{"compound": "Nb2Ni7", "space_group": "C2/m", "system": "V substituting for Nb, 12.5% V", "method": "r2SCAN", "lattice constant a [Å]": 4.522, "lattice constant b [Å]": 7.988, "lattice constant c [Å]": 6.153, "mean distance from the doped site to its 16 nearest neighbours [Å]": 2.752, "change in volume per atom [%]": -0.793}